Simulation summary

HSE06 run on GaIrCl6 [C2] finished: calculated direct band gap = 3.81 eV, bandgap calculated with spin–orbit coupling (SOC) = 3.70 eV, calculated minimum direct band gap with spin-orbit coupling = 3.73 eV
r2SCAN run on MgZr2Ag [P4mm] finished: electric field gradient (EFG) V_zz at magnesium nuclei = -0.27 ×10²¹ V/m², asymmetry parameter of the electric field gradient at Mg = 0.00, unsigned quadrupole coupling constant (QCC) of Mg = 1.30 MHz, highest ν_NQR(Mg) = 0.390 MHz, electric field gradient (EFG) V_zz at silver nuclei = -1.52 ×10²¹ V/m², asymmetry parameter of the electric field gradient at Ag = 0.00
r²SCAN + spin-orbit coupling run on SrGeF6 [R-3] finished: valence-band spin-splitting energy = 0.00 meV, valence-band spin-splitting constant = 0.00 eV Å, spin-orbit-induced spin splitting in the conduction band = 0.00 meV, spin-splitting parameter α of the conduction band = 0.00 eV Å
r2SCAN run on MgZr4InN2 [P-6m2] finished: optical dielectric constant (real part, 633 nm) = 2.4, imaginary part of the dielectric function at 633 nm = 18